E-phase TiNiSi, neutral Ti vacancy (V_Ti), 24-atom supercell, referenced to the pure elements / SOGGA (remark: doubtful: it includes the strain energy of another functional's geometry) / defect formation energy 4.13 eV
orthorhombic HfPdSi (space group No. 62), neutral Al interstitial (Al_i), 24-atom supercell, referenced to the pure elements / optB88-vdW (remark: doubtful: it includes the strain energy of another functional's geometry) / defect formation energy 5.15 eV
MgCdS2 (space group P3m1), neutral Mg interstitial, 32-atom cell, from the pure elements / DFT (PBEsol) / defect formation energy 1.26 eV
monoclinic ordered Ge0.5625Si0.4375 (space group No. 8), neutral Ge vacancy (V_Ge) (site 4 of 9), in the silicon-rich limit, using a cell of 48 atoms / DFT-LDA (remark: doubtful: it includes the strain energy of another functional's geometry) / defect formation energy 3.17 eV
rhombohedral Cs2RbK2CuSb2 (space group No. 166), neutral Rb vacancy (V_Rb), 32-atom supercell, referenced to the pure elements / DFT-LDA (remark: doubtful: it includes the strain energy of another functional's geometry) / defect formation energy 0.99 eV
tetragonal ZrRh2Cu (space group No. 123), neutral Zr vacancy (V_Zr), 32-atom supercell, referenced to the pure elements / SOGGA (remark: doubtful: it includes the strain energy of another functional's geometry) / defect formation energy 5.85 eV
hexagonal NbMoSe2Te2 (space group No. 187), neutral Mo antisite on the Te site (Mo_Te), 24-atom supercell, referenced to the pure elements / rev-vdW-DF2 / defect formation energy 3.38 eV
tetragonal Pd12In3Sb (space group No. 123), neutral H interstitial (H_i), 32-atom supercell, referenced to the pure elements / r2SCAN meta-GGA / defect formation energy -0.28 eV
tetragonal ordered Ga0.5Al0.5Sb (space group No. 115), neutral Ga vacancy (V_Ga) (site 2 of 2), 48-atom supercell, referenced to the pure elements / PBEsol+D3 (remark: doubtful: it includes the strain energy of another functional's geometry) / defect formation energy 2.22 eV
tetragonal La4Pt (space group No. 87), neutral C interstitial (C_i), 25-atom supercell, referenced to the pure elements / r2SCAN meta-GGA / defect formation energy -0.31 eV
Zr3Co2In3 (space group P31m), neutral In-on-Co antisite, 24-atom cell, from the pure elements / DFT (PBEsol) / defect formation energy 0.89 eV
tetragonal IrCuIn4 (space group No. 123), neutral Ir vacancy (V_Ir), 24-atom supercell, referenced to the pure elements / HSE06 hybrid DFT (remark: doubtful: it includes the strain energy of another functional's geometry) / defect formation energy 1.15 eV
trigonal Ca2Pd6Sn (space group No. 147), neutral Pd vacancy (V_Pd), 27-atom supercell, referenced to the pure elements / r2SCAN+D3(BJ)-ATM / defect formation energy 1.33 eV
monoclinic MgCu9In2 (space group No. 12), neutral In antisite on the Cu site (In_Cu) (site 3 of 3), 36-atom supercell, referenced to the pure elements / r2SCAN meta-GGA / defect formation energy 0.33 eV
SnGeSi6 (space group P3m1), neutral Ge interstitial, 32-atom cell, from the pure elements / SevenNet-0 (machine-learned potential) / defect formation energy 2.02 eV
trigonal ordered GeS0.5Se0.5 (space group No. 156), neutral Se vacancy (V_Se) (site 3 of 3), 48-atom supercell, referenced to the pure elements / DFT (PBEsol) / defect formation energy 2.36 eV
orthorhombic ordered In0.5Ga0.5As0.5Sb0.5 (space group No. 25), neutral In antisite on the As site (In_As) (site 3 of 3), 24-atom supercell, referenced to the pure elements / DFT (PBEsol) (remark: doubtful) / defect formation energy 1.58 eV
In7P4As2Sb (space group Cm), neutral In vacancy (site 6 of 7), 42-atom cell, from the pure elements / SevenNet-l3i5 (machine-learned potential) / defect formation energy 2.75 eV
rhombohedral TaCr3S8 (space group No. 166), neutral Cr interstitial (Cr_i), 24-atom supercell, referenced to the pure elements / r2SCAN meta-GGA / defect formation energy -2.97 eV
Ge6Si5C (space group Pm), neutral Si vacancy (site 1 of 5), 72-atom cell, from the pure elements / MACE-MPA-0 (machine-learned potential) (remark: doubtful: a label or description may not fit the structure that was computed) / defect formation energy 1.24 eV
tetragonal WCr2PtN (space group No. 123), neutral Pt vacancy (V_Pt), 40-atom supercell, referenced to the pure elements / r2SCAN meta-GGA (remark: doubtful: it includes the strain energy of another functional's geometry) / defect formation energy 1.93 eV
monoclinic Cd4Zn2Se5Te (space group No. 8), neutral Cd interstitial (Cd_i), 36-atom supercell, referenced to the pure elements / DFT (PBEsol) / defect formation energy 1.86 eV
monoclinic Ga5Al2As6Sb (space group No. 8), neutral Ga antisite on the Al site (Ga_Al) (next to 4 As), 42-atom supercell, referenced to the pure elements / r2SCAN+D3(BJ)-ATM+SOC (remark: doubtful: it includes the strain energy of another functional's geometry) / defect formation energy 0.33 eV
monoclinic ordered Sc0.5In0.375Al0.125N (space group No. 6), neutral N interstitial (N_i), 32-atom supercell, referenced to the pure elements / r2SCAN+SOC (remark: doubtful: it includes the strain energy of another functional's geometry) / defect formation energy 3.19 eV